We ran RPBE ΔSCF on r2SCAN+rVV10 geometries on a surface Mo atom (bonded to O and 10 Mo, and to N of the adsorbate; 0.9 Å below the adsorbate-free surface's top heavy atom) beside intact adsorbed Hf(NEtMe)4 on Mo(110) surface with a 1/2 ML (2×1) oxygen overlayer in threefold sites (coverage 0.55 × 10¹⁴ cm⁻²) (remark: its lab check passed, but had no case like this; at best metastable, as a reacted form is lower) and found that its Mo 3d5/2 core-level binding energy relative to EF (calibrated against one experimental peak) is 228.14 eV and its Mo 3d5/2 relative binding energy (substrate line set to zero) is 0.24 eV.